crystal; system; functional; remark; result
α-cristobalite SiO2(101) with 4.9 single silanols per nm²; "reaction O-SbCl2* + Sb(SiMe3)3 → O-SbCl(Sb(SiMe3)2)* + SiMe3Cl (ligand swap with a co-reactant; following O-H* + SbCl3 → O-SbCl2* + HCl; the grafted Sb is bonded to one O of the surface), 1.63 nm² cell"; r2SCAN+rVV10; not checked against measurements; "reactant adsorption energy (negative if bound) -1.08 eV; reaction energy ΔE, separated reactants → separated products -1.01 eV; energy of the adsorbed products relative to the separated reactants, before desorption -1.68 eV; product desorption energy 0.67 eV"
Ge(111):Br (1 Br per top Ge); etch step Br2(g) → Br (on a further Br) + Br (on the site's neighbour Br and a further Br), with none of the surface's bonds parted (the first reaction of Br2 near the Ge-Ge back bond of (*Ge)3GeBr), 1.25 nm² slab model; HSE06-D3(BJ)//r2SCAN+rVV10; not checked against measurements; "E_ads of the reactant (negative if bound) -0.25 eV; energy of the product state with respect to the non-interacting reactants 1.75 eV"